DFT results

Formula & Symmetry & System & Theory & Remark & Result & experimental value \\
\hline
orthorhombic SiO$_2$ & No. 33 & neutral vacancy on the O sublattice (site 2 of 2), 24 atoms/cell & DFT (r2SCAN) & - & computed largest energy gap near the Fermi level 6.073 eV; computed ε(lowest unoccupied) − ε(highest occupied) 6.073 eV & undoped SiO2 (quartz, P3121): band gap 9.0 eV (approximate) \\
monoclinic In$_2$Sc$_3$GaN$_6$ (indium scandium gallium nitride) & No. 8 & - & DFT (LDA) & doubtful: it includes the strain energy of another functional's geometry & formation energy referenced to the Cm phases of InGa$_2$N$_3$ and InSc$_2$N$_3$ 68.04 meV/atom & - \\